Simulation summary

We ran GGA-PBEsol on La4Cd2Zn2SbP3O4 [Fmm2] and found that its mean P–neighbor distance (4 nearest neighbors) is 2.589 Å.
When Ga4AlN2AsP2 [Pm] is calculated with r²SCAN, the mean P–neighbor distance (4 nearest neighbors) is 2.298 Å and the mean As–neighbor distance (4 nearest neighbors) is 2.358 Å.
When Ag2Al6AsP3Te4 [Fmm2] is calculated with HSE, the mean P–neighbor distance (4 nearest neighbors) is 2.413 Å.
When In4Ga4Al4P11N [Fmm2] is calculated with r²SCAN, the mean P–neighbor distance (4 nearest neighbors) is 2.427 Å.